DFT-PBEsol predicts that Mn on Zn's site in wurtzite ZnO (P63mc) (charge +1, 4 unpaired electrons) (remark: from a small supercell, whose images affect the defect strongly) has a distance from Mn to O (the 2 nearest O) of 1.89 Å, a distance from Mn to O (the 3rd nearest O) of 1.89 Å and a distance from Mn to O (the 4th nearest O) of 1.93 Å.